{"compound": "SrLa2Al2Ge4", "space_group": "P1", "system": "Cm order", "method": "optPBE-vdW", "DOS near EF (about ±0.4 eV) [states/eV per atom]": 0.484}
{"compound": "RuIrMnTi", "space_group": "P4/nmm", "method": "HSE06", "DOS near EF (about ±0.4 eV) [states/eV per atom]": 0.389, "spin polarisation of the electronic states near the Fermi level [%]": 52.22, "maximum spin magnetic moment on a single atom [μB]": 4.181}
{"compound": "TaCuTe5", "space_group": "Cmcm", "method": "rVV10", "remark": "doubtful", "DOS near EF (about ±0.4 eV) [states/eV per atom]": 0.438}
{"compound": "Mo2NbSiC4", "space_group": "P3m1", "system": "P3m1 order with 30% unlike pairs", "method": "mBEEF", "DOS near EF (about ±0.4 eV) [states/eV per atom]": 0.504}